First-principles data

We ran revPBE on C1 Ta1 V1 (space group P3m1) and found that its cell volume per atom is 12.7 Å3/atom.

When an atomically thin sheet of Bi2 Pb1 Te4 (bilayer, parallel stacking, Te above subsurface Te) is calculated with rev-vdW-DF2, the interlayer binding energy of the bilayer is 0.330 J m⁻².

When an atomically thin sheet of As1 Br1 Cd2 (parallel-stacked bilayer, Cd on top of Br) is calculated with SevenNet-l3i5+D3(BJ) (machine-learned potential), the interlayer binding energy of the bilayer is 0.236 J m⁻².

We ran PBE+D3(BJ) on an atomically thin sheet of In1 S1 Sc1 Te2 (double layer, interlayer rotation 180°, S at the In top site) and found that its unit-cell parameter a is 4.040 Å, its avg. NN distance r_NN is 2.750 Å, its z_max − z_min of the atomic positions is 16.18 Å and its vertical separation of the two layer centers is 9.613 Å.

When chalcopyrite AgAlTe2 is calculated with r2SCAN, the E_form is -0.44 eV/atom.

We ran PBEsol on cubic SrZrO3 (space group Pm-3m) and found that its effective mass of electrons is 0.49 m_0.

We ran HSE06 on an atomically thin sheet of Sb1 Sc1 Se2 Te1 (double layer, interlayer rotation 180°, Te at the Se top site) (remark: doubtful: the gap is so narrow that the bands may be crossed or inverted) and found that its calculated direct band gap is 0.064 eV.

We ran PBE on L12 Ni3Fe and found that its unit-cell parameter a is 3.541 Å, its density is 8.671 g/cm^3, its avg. NN distance r_NN is 2.504 Å and its average nearest-neighbor distance around Fe (CN = 12) is 2.504 Å. In experiments on Ni3Fe (Pm-3m), a = 3.54 Å (L1_2).

When a sheet of WSSe (two layers, parallel, S over Se) is calculated with PBE+D3(BJ), the unit-cell parameter a is 3.217 Å, the avg. NN distance r_NN is 2.454 Å, the z_max − z_min of the atomic positions is 10.10 Å and the vertical separation of the two layer centers is 6.837 Å.

We ran r2SCAN on Se1 Te1 Zn2 (space group P3m1) and found that its effective mass of electrons is 0.14 m_0.

When an atomically thin sheet of Hg1 Pb1 Te2 (double layer, interlayer rotation 180°, Te–Te eclipsed across the interface) is calculated with LDA (remark: doubtful), the electron affinity χ is 4.99 eV.

When GaAlAsP (space group R3m) (2 + 2 superlattice) is calculated with PBE+D3, the cell volume per atom is 21.9 Å3/atom.

We ran PBEsol on Pt2NiPdGe2Si2 (space group Pm) (1 + 1 superlattice) and found that its E_form is -0.56 eV/atom.

We ran r²SCAN+rVV10 on an atomically thin sheet of In2 S1 Se1 (parallel-stacked bilayer, Se on top of S) (remark: doubtful) and found that its ionization potential is 6.41 eV.

We ran PET-MAD-S 1.6 (machine-learned potential) on Cd4 Pd1 Pt1 Zn2 (space group Pmm2) (2:2 superlattice) and found that its E_form is -0.22 eV/atom.

When Si3 Sn1 (space group P3m1) is calculated with PBE, the cell volume per atom is 24.0 Å3/atom.

When Cd1 Mg1 O2 (space group Cm) is calculated with PBE, the average nearest-neighbor distance around Mg (CN = 4) is 2.015 Å.

When an atomically thin sheet of Se1 Te2 Y2 (double layer, interlayer rotation 180°, Te at the Y top site) is calculated with PBE+D3(BJ) (remark: doubtful), the electron affinity χ is 4.99 eV.

When CdMgZn2Se2S2 (space group P3m1) (4 + 4 superlattice) is calculated with revPBE, the cell volume per atom is 25.3 Å3/atom.

We ran BLYP on a sheet of InS and found that its ionization potential is 6.20 eV.

When an atomically thin sheet of Bi2 Te3 (bilayer, parallel stacking, Te above subsurface Te) is calculated with HSE06@PBE, the ionization potential is 5.06 eV.

We ran PBE on As1 Cr1 Nb1 P1 W2 (space group P4mm) (1:1 superlattice) and found that its electronic DOS in a window of about ±0.4 eV centered on the Fermi energy is 0.577 states/eV per atom.

We ran LDA on BaSrZr2O6 (space group Pmma) (2 + 2 superlattice) (remark: doubtful) and found that its m_h* (harmonic average over directions) is 1.237 m_0.

We ran PBEsol on Co1 Fe1 Mn1 Ni1 (space group Pmmn) (1:1 superlattice) (remark: doubtful: it includes the strain energy of another functional's geometry) and found that its E_form is 0.10 eV/atom.

When a sheet of InSe (two layers, parallel, Se over In) is calculated with PBE+D3, the calculated bandgap energy is 1.08 eV.

When As2 Cd1 (space group I4_122) is calculated with PBEsol, the cell volume per atom is 24.7 Å3/atom.

We ran TPSS on tetragonal TiH2 and found that its electronic DOS in a window of about ±0.4 eV centered on the Fermi energy is 0.373 states/eV per atom.

We ran LDA on CoNiB2 (space group Amm2) and found that its cell volume per atom is 7.5 Å3/atom.

We ran PBEsol on Pd1 Pt1 Si2 (space group P2_1/m) (1:1 superlattice) and found that its electronic DOS in a window of about ±0.4 eV centered on the Fermi energy is 0.246 states/eV per atom.

When an atomically thin sheet of Hf1 Se2 (bilayer, parallel stacking, Se above subsurface Se) is calculated with HSE06+D3(BJ)-ATM, the ionization potential is 5.98 eV.

When anatase HfO2 is calculated with PBEsol, the density is 8.467 g/cm^3, the avg. NN distance r_NN is 2.048 Å, the unit-cell parameter a is 3.973 Å, the unit-cell parameter c is 10.46 Å and the average nearest-neighbor distance around Hf (CN = 6) is 2.071 Å. In experiments on HfO2 (phase not stated), the density is 10.2 g/cm³.

When an atomically thin sheet of S1 Se1 Sn1 (double layer, interlayer rotation 180°, S at the Se top site) is calculated with PET-OMAD-S+D3(BJ) (machine-learned potential), the interlayer binding energy of the bilayer is 0.317 J m⁻².